[MVS] monoclinic S12W2Y5 (#12) (remark: doubtful: a missing or small moment may come from starting with too little spin, or none): density of states within about 0.4 eV of the Fermi level = 0.261 states/eV per atom
[HSE12s] SrMg2I6, Br substituting for I (next to 2 Mg and 1 Sr) in a sheet, 1 in 18: calculated widest gap near the Fermi level = 4.574 eV, calculated gap between filled and empty levels = 4.574 eV
[r²SCAN-L] cubic Co5Se8(001) surface (#216), film thickness 9.7 Å (remark: doubtful: it includes the strain energy of another functional's geometry): surface energy = 0.41 J/m2
[PET-MAD-S 1.6+D3(BJ) (machine-learned potential)] Al2B4N5P (R3): elastic constant C44 = 8.14 GPa, Poisson's ratio (Hill average) = 0.260
[r²SCAN] GeSi3 (P-4m2): volume = 20.7 Å³/atom
[r²SCAN] cubic Pd7Sn (#225), substitutional indium on the tin site (In_Sn), on 1 of 4 sublattice sites: substitution energy = 0.13 eV
[HSE12s] Ba2MgAs2 (Cmc21), (100) surface, 6.8 Å film: ionization potential = 3.40 eV
[HSE03] trigonal HgSb2 (#164): density of states within about 0.4 eV of the Fermi level = 0.307 states/eV per atom
[rVV10] UNI (P4/nmm), sheet, 1 layer: mean distance to the nearest neighbour = 2.671 Å, height between the outermost atoms = 6.351 Å, lattice constant a = 3.942 Å
[BEEF-vdW] BaIr2PdGa4 (R-3m), (11-20) surface, 10.6 Å film (remark: doubtful): density of states within about 0.2 eV of the Fermi level = 0.506 states/eV per atom
[r²SCAN+SOC] tetragonal Al2Sc9Zr (#123), substitutional tin on the aluminum site (Sn_Al), on 1 of 4 sublattice sites (remark: doubtful: it includes the strain energy of another functional's geometry): substitution energy = -0.84 eV
[r²SCAN] hexagonal In3ScTi3(0001) surface (#176), film thickness 11.7 Å: surface energy = 1.26 J/m2
[SevenNet-0 (machine-learned potential)] Ta2V2Si4AsP3 (I4mm): shear modulus (Hill average) = 38.62 GPa, Young's modulus (Hill average) = 107.5 GPa, highest zone-centre vibration of the computed cell = 440.6 cm⁻¹, energy of mixing from TaVSi2As2 and TaVSi2P2 in the P4mm structure = 30.94 meV/atom, Poisson's ratio (Hill average) = 0.392, longitudinal speed of sound in a polycrystal = 5.553 km/s
[Stillinger-Weber (force field)] rhombohedral Cd4SSe4Zn (#160): bulk modulus = 58 GPa
[rVV10] monoclinic Mo2S4Te2W (#8): bulk modulus = 50 GPa
[GGA-PBEsol] tetragonal InSn2Y2(100) surface (#127), film thickness 3.9 Å (remark: doubtful): density of states within about 0.2 eV of the Fermi level = 0.975 states/eV per atom
[PET-MAD-S 1.6 (machine-learned potential)] Ba2N2At (C2/c), (010) surface, 8.8 Å film: surface energy = 0.45 J/m2
[r²SCAN] monoclinic Ge2Ni3PdSi2Ti2 (#5): mean distance from Ni to its 8 nearest neighbours = 2.456 Å, mean distance from Pd to its 8 nearest neighbours = 2.500 Å
[GGA-PBEsol] Sc3Pd12Sn (P4/mmm), neutral Sc vacancy (site 2 of 2), 32-atom cell: density of states within about 0.4 eV of the Fermi level = 0.747 states/eV per atom
[EAM (force field)] monoclinic AlCo2Cu4 (#8): volume = 12.2 Å³/atom
[SevenNet-0 (machine-learned potential)] LuSc3Ni2Ga2 (I4mm): transverse speed of sound in a polycrystal = 1.812 km/s, elastic Debye temperature = 232.7 K
[r²SCAN] monoclinic Pd2Ti (#12): calculated band gap = 0.00 eV
[HISS] rhombohedral KAsF6 (potassium hexafluoroarsenate) (#166): calculated smallest direct gap = 9.360 eV
[GGA-PBEsol] tetragonal Nb2O7Sr3 (#139), neutral vacant oxygen site (Va_O) (site 1 of 3), 24-atom simulation cell, with respect to the elemental phases: formation energy = 6.57 eV
[r²SCAN] monoclinic Ca2Cu9Sc (#12): density of states within about 0.4 eV of the Fermi level = 0.517 states/eV per atom
[GGA-PBEsol] monoclinic Al3GaInO8 (#8): calculated band gap = 0.00 eV
[GGA-PBEsol] tetragonal AlO6TaTi (#102), neutral vacant aluminum site (Va_Al), 36-atom supercell: net spin moment of the cell = 1.029 μB, largest spin moment on one atom = 0.091 μB
[MGGAC] trigonal In2Te(0001) surface (#164), film thickness 22.1 Å: work function = 3.95 eV
[HSE06] orthorhombic Ag2GaIn2Sn3 (#21) (remark: doubtful: it relaxed to a cell whose proportions differ from the given one's by over 8%): formation energy = 0.11 eV/atom
[mBEEF] monoclinic Hf4NO(110) surface (#14), film thickness 9.3 Å: density of states within about 0.2 eV of the Fermi level = 0.676 states/eV per atom
[GGA-PBEsol] tetragonal BiMoTi2 (#123), substitutional tantalum on the titanium site (Ta_Ti), on 1 of 16 sublattice sites: lattice constant a = 3.440 Å, lattice constant c = 5.983 Å, mean distance from the doped site to its 14 nearest neighbours = 3.052 Å, change in volume per atom = 0.416 %
[r²SCAN] monoclinic Hf2ScZn9 (#12): calculated band gap = 0.00 eV